Simulation summary

Task: estimate the DD-r2SCAN result for substitutional copper on the hafnium site (CuHf) in monoclinic HfO2 (space group P21/c, No. 14) (net spin 2 μB at charge -1 and 1 μB at charge -2, in a metastable form at charge -1) (remark: from an extrapolated curve; such barriers missed their lab check, and real ones can be far lower).
Answer: electron capture barrier Eb (classical, CCD, initial charge state q = -1) 1.90 eV